DFT results

Crystal  Space group  System  Theory  Remark  Result
SH/H-terminated Ge(100)-(2×1), one SH and one H per dimer, with the SH groups all on one side of the row  -  etch step (*Ge)2(*GeH)Ge(SH) + HCl(g) → (*Ge)2GeCl(SH) + *GeH2 (HCl breaking the Ge-Ge dimer bond), Ge site with initial Ge–S 2.26 Å and Ge–Ge 2.45/2.46/2.50 Å, 1.28 nm² cell  transition-state theory on RPBE//r2SCAN+rVV10  r2SCAN+rVV10 missed its lab check on barriers; a lower path may exist  log10 of the rate per empty site in s⁻¹ for gas-phase reactant at 1 Torr crossing the barrier at 25 °C -23.4; log10 of the rate per empty site in s⁻¹ for gas-phase reactant at 1 Torr crossing the barrier at 250 °C -12.1; log10 of the rate per empty site in s⁻¹ for gas-phase reactant at 1 Torr crossing the barrier at 600 °C -6.0
bare α-quartz SiO2(0001), closed by siloxane bridges  -  reaction Sn(NMe2)4 → Sn(NMe2)3* + NMe2* (dissociative adsorption), 1.44 nm² cell  RPBE//r2SCAN+rVV10  not checked against measurements  energy of adsorption before reaction, with negative values for bound states 0.70 eV
H interstitial in 3:1:2 (In:Si:Zn) amorphous In-Si-Zn oxide  -  N = 145 atoms, sample 4  HSE06 (relaxed in HSE06) + transition-state theory with r2SCAN prefactors  a learned potential made the glass; the activation energy is too high, to judge by measurements on In-Ga-Zn oxides  log10 D (cm²/s) at 100 °C, q = +1 -16.7; log10 D (cm²/s) at 200 °C, q = +1 -13.4; log10 D (cm²/s) at 300 °C, q = +1 -11.3; log10 D (cm²/s) at 400 °C, q = +1 -9.9
exchange reaction NbBr₅(g) + SiH(CH₃)₃(g) → NbHBr₄(g) + SiBr(CH₃)₃(g)  -  -  PW6B95-D3(BJ)//ωB97X-D3(BJ)  not checked against measurements  298 K activation enthalpy for the singlet channel measured from the separated-reactant asymptote 30.9 kJ/mol
cubic Y₂O₃  -  nickel incorporated on the yttrium sublattice, 6-coordinate Y site, mean Y–O bond length 2.28 Å, spin-only moments 1 μB (charge -2) and 0 μB (charge -3), charge -3 in a higher-lying local minimum  DD-r2SCAN  it has rearranged away from the named sites; such values missed their lab check  vertical photoionization energy for electron emission from charge state -3 1.66 eV
MoP  P-6m2  free-standing 0.84 nm thick (10-10) film, 6 atomic layers, unlike faces with the top one P-terminated, with 9.7 O atoms/nm² adsorbed in an ordered layer on the top face, 300 K, current along [0001]  r2SCAN meta-GGA  not checked against measurements  Sharvin conductance per unit width with EF shifted by -0.2 eV 8.03 G₀/nm; Sharvin conductance per unit width with EF shifted by -0.1 eV 5.76 G₀/nm; Sharvin conductance per unit width with EF shifted by +0.1 eV 3.83 G₀/nm; Sharvin conductance per unit width with EF shifted by +0.2 eV 4.07 G₀/nm
bare Pt(111)  -  ordered monolayer of the carboxylic acid C5H10O2 (R-COOH → RCOO* + ½ H2, R = butyl), 4.28 molecules per nm², 2 per cell  r2SCAN+rVV10 on rev-vdW-DF2 geometries  not checked against measurements  reaction energy per molecule relative to the uncoated surface and gas-phase molecules (negative = favorable) -0.80 eV; Φ_bare 5.84 eV
interstitial O atom in the vicinity of the a-HfO₂/a-Al₂O₃ interface  -  charge-dependent bonding (+2: 2 Al + 1 O, -2: 4 Al), 1.8 Å within a-HfO₂ from interface 1  TASK  one site in one model; a metastable level in HSE06; not converged with the cell's size; its depth differs with its charge; the same calculation in HSE06 missed its lab check  -1/-2 trap level above the valence band edge of amorphous HfO₂ 1.14 eV